Computed values

- Mg4O5V [C2/m, no. 12], element: O: r2SCAN+U O vacancy formation energy E_vac at the surface 6.19 eV
- Sb5Se [Imm2, no. 44]: r2SCAN+rVV10 compression modulus 43 GPa
- ZrTa2N4 [Cmcm], neutral N vacancy: DFT-r2SCAN M_tot(with vacancy) − M_tot(pristine) 0.00 μB
- Hf5O36Sr24Zr [P-3, no. 147]: DFT-r2SCAN density 5.88 g/cm3, energy relative to competing phases 66 meV/atom, cohesive energy of the solid 5.98 eV/atom